First-principles data

DFT (PBEsol) predicts that the (010) face of Ba3SnCl2 in Immm, #71 (9.9 Å film) has a work function φ of 2.38 eV. r2SCAN meta-GGA predicts that the (010) face of TiWB2 in Pmc2_1, #26 (9.0 Å film) has a work function φ of 4.48 eV. rVV10 gives a sheet of NbW2S3Te3 in Cm, #8 (2 layers) (remark: doubtful) a work function φ of 5.01 eV. HSE06 hybrid DFT gives the (111) face of MgGa3 in Pm-3m, #221 (11.9 Å film) (remark: doubtful) a work function φ of 3.89 eV. HSE06 hybrid DFT predicts that the (10-10) face of LaPd2Ga in P6_3/mmc, #194 (3.8 Å film) (remark: doubtful) has a work function φ of 3.15 eV. DFT-LDA gives a (110) film of NbPt2 (about 10 Å thick, with Hf for the outermost Nb) a work function φ of 4.48 eV. DFT (PBEsol) predicts that a neutral Mo vacancy (next to 5 S and 1 Te) in a sheet of Mo4S5Se2Te (36-atom cell) (remark: doubtful) has a work function φ of 4.97 eV. vdW-DF3-opt2 predicts that a (001) film of La4GeSb (about 9 Å thick (on the ordered crystal's own axes), with Bi for the outermost Sb) has a work function φ of 3.79 eV.